First-principles data

Q: What does rev-vdW-DF2 give for Sn2PbGeSe8 (P2/m)?
A: The density of states within about 0.4 eV of the Fermi level is 0.549 states/eV per atom.

Task: estimate the HISS result for tetragonal TiAgZnCd (P4mm) (on the lattice of TiAgZnIn).
Answer: calculated band gap 0.00 eV

Q: What does LDA+U give for tetragonal BaAg2GaGe (I4mm)?
A: The calculated band gap is 0.00 eV.

Q: What does r²SCAN give for monoclinic Ga3AlN4 (Pm)?
A: The formation energy is -0.90 eV/atom.

Q: What does GGA-PBEsol give for trigonal Cs2LiScCl6 (P-3m1)?
A: The mean electron effective mass is 2.76 m_e.

Task: estimate the HSE result for hexagonal Sc2TeSe (P-6m2) (+4.5% uniaxial strain along [0001]).
Answer: density of states within about 0.2 eV of the Fermi level 0.593 states/eV per atom and mean Fermi velocity 3.552 10⁵ m/s

Task: estimate the HISS result for CdAl4P4Te (R3m) (+2% uniaxial strain along [11-20], other dimensions held).
Answer: calculated smallest direct gap 1.911 eV, energy relative to the unstrained cell 4.025 meV/atom and uniaxial stress, positive in tension 2.816 GPa

Task: estimate the PET-OMAD-S (machine-learned potential) result for orthorhombic Ti2CuB2 (Cmmm) (remark: without LO-TO splitting).
Answer: highest zone-center phonon frequency 833 cm-1

Q: What does DFT-LDA give for rock-salt TiN (Fm-3m)?
A: The density of states within about 0.2 eV of the Fermi level is 0.392 states/eV per atom and the mean Fermi velocity is 7.416 10⁵ m/s.

Task: estimate the r2SCAN+SOC result for tetragonal Ba2SrSc (P4mm).
Answer: formation energy 0.24 eV/atom

Q: What does BEEF-vdW give for hexagonal TiRhAl2 (P-6m2)?
A: The volume is 15.5 Å³/atom.

Task: estimate the BLYP result for trigonal GaB3As3Bi (P3m1).
Answer: volume 19.0 Å³/atom